crystal, space group, theory, calculated TB-mBJ direct–fundamental bandgap difference ΔEg [eV]
inverse spinel NFO, Imma, mBJ, 0.34
B20 RuGe, P2_13, mBJ, 0.11